First-principles data

| Crystal | System | Method | Remark | Quadrupole coupling C_Q of ²H [MHz] | Field-gradient asymmetry η |
|---|---|---|---|---|---|
| amorphous indium gallium zinc oxide with an atomic ratio of In:Ga:Zn = 2:3:1 | H atom (neighbours In at 1.72 Å (which has 5 O); nearest O at 2.59 and 2.60 Å) at interstitial H (charge -1; as H on metal; nearest metals In at 1.7 Å, In at 3.0 Å, Ga at 3.1 Å, Ga at 3.3 Å and Ga at 3.6 Å) | LAK on r2SCAN geometries | such values missed their lab check, which had only other elements; a learned potential made the glass; usually not the lowest form at this charge | 0.063 | 0.08 |